compound, symmetry, system, functional, remark, result
BaCo2CN, Fmmm, -1.5% biaxial strain in the (001) plane, GGA-PBE, -, cell volume per atom 17 Å^3/atom
LaMnCo, Imma, -1.5% biaxial strain in the (001) plane, GGA-PBE, -, cell volume per atom 17 Å^3/atom
MgHg3Zn2Te6, P3m1, -, LDA, doubtful: it includes the strain energy of another functional's geometry, formation energy per atom -0.3 eV per atom
ZrSiCSn, Pmm2, -, r2SCAN+rVV10, -, computed band gap E_g 0.0 eV